Calculated properties

4H-SiC (space group P63mc), P on C's site next to a vacancy of C, 4H polytype, charge +2, spin 1/2, on the quasi-cubic site of C and the quasi-cubic site of C, about C1 symmetry, nucleus: C with 4 Si at 1.87 to 1.89 Å, 4.96 Å from the atom with the most spin, mean of 2 alike / HSE06 hybrid DFT / principal ¹³C hyperfine value (smallest in size) 16.0 MHz / principal ¹³C hyperfine value (middle in size) 16.3 MHz / principal ¹³C hyperfine value (largest in size) 25.3 MHz / core-polarization part of the isotropic ¹³C hyperfine coupling -2.75 MHz